When Rb<sub>2</sub>IClF<sub>6</sub> [P1] is calculated with r2SCAN meta-GGA, the closest I–F contact distance is 1.91 Å, the closest Rb–F contact distance is 2.73 Å and the closest I–Cl contact distance is 3.07 Å.